Calculated properties

GeSi₂C₂Sn [P3m1], neutral O in an interstitial position, 24-atom simulation cell, with respect to the elemental phases by GGA-PBE → E_form -2.2 eV